Crystal  Space group  Functional  Interband ε2 (3 eV)  Interband ε2 (5 eV)
La2C2Se  C2/c, #15  r2SCAN meta-GGA  3.3  5.6
La6CSe5  C2/m, #12  r2SCAN+rVV10  2.5  8.4